When Ba₂AuBi₅ in I4mm, No. 107 is calculated with r2SCAN+rVV10, the zz component of the Au electric-field-gradient tensor in its principal axis system is 18.3 ×10²¹ V/m² and the EFG asymmetry parameter η at the Au site is 0.00.

When the Mössbauer signal from 193Ir nuclei in MoIrPt in Imm2, No. 44 is calculated with r²SCAN, the quadrupolar splitting for Ir is 1.05 mm/s, the zz component of the Ir electric-field-gradient tensor in its principal axis system is 6.70 ×10²¹ V/m² and the EFG asymmetry parameter η at the Ir site is 0.31.